Simulation summary

| crystal | symmetry | case | functional | remark | calculated energy gap [eV] | measured |
|---|---|---|---|---|---|---|
| TiNbWAl | I4/mmm | - | rMS-RPBEl | - | 0.0 | - |
| Mo3Ni2 | C2/m | - | rev-vdW-DF2 | - | 0.0 | - |
| SrCa2NP | P4/mmm | - | DFT-HSE06 | - | 1.2 | - |
| Rb2PbSe2O8 | R-3m | on the lattice of K2PbSe2O8 | r2SCAN-L | - | 3.8 | - |
| MoRhPt | I4mm | - | OFR2 | - | 0.0 | - |
| Be2GeSiP4 | I-4 | - | DFT (LDA) | - | 0.7 | - |
| HfTiGe2O8 | I-4 | - | TPSSh | - | 3.7 | - |
| MgAg2SnTe4 | I-4 | - | PBE0 | - | 1.7 | - |
| indium(III) oxide (In2O3) | R-3 | - | DD-r2SCANH | - | 3.7 | In2O3 (Ia-3): band gap 2.72 eV (single crystal, indirect, optical absorption) |
| MgZn4Se2Te3 | I-4m2 | +2.4% uniaxial strain along [001] | PBEsol+U | - | 1.0 | - |
| YGeTe3 | P-31m | - | HSE06+D3(BJ) | - | 0.9 | - |
| Sb2SSeTe | P21/m | +1% biaxial strain in the (010) plane | HSEsol | - | 0.5 | - |
| In2AlBAs4 | Amm2 | on the lattice of In2AlBP4 | DFT-HSE06 | - | 0.5 | - |
| calcium disulfide (CaS2) | C2/c | - | DFT-HSE06 | - | 2.3 | - |
| Hf2SnGeO8 | Cmm2 | - | DFT-PBEsol | - | 2.5 | - |
| GeSiC | P3m1 | at 6 GPa | HSE12s | - | 0.0 | - |
| SrCa2Ga2As4 | C2/m | - | HISS | - | 0.6 | - |
| PbSiO4 | C2221 | - | SCAN | - | 1.7 | - |
| HgZnSTe | I212121 | -0.75% uniaxial strain along [001] | DD-r2SCANH | - | 1.3 | - |
| CsF2 | I4/mmm | +1.8% shear strain between [110] and [001] | DFT-HSE06 | - | 0.0 | - |
| La8AgAuAl2 | I4/mmm | +4.5% shear strain between [100] and [001] | TM | - | 0.0 | - |
| gallium(III) nitride (GaN) | R3m | +1.6% biaxial strain in the (0001) plane | r2SCAN+D4 | - | 2.1 | unstrained GaN (P63mc): band gap 3.36 eV (300 K, direct) |
| BaAl | Cmcm | - | MS1 | doubtful: it relaxed to a cell whose proportions differ from the given one's by over 8% | 0.0 | - |
| AgPt5 | P4/mmm | on the lattice of AgAl5 | DFT-PBEsol | - | 0.0 | - |